DFT results

1. WRu₃Si₂ (P4/mmm): PBEsol mean atomic volume 13.0 Å^3/atom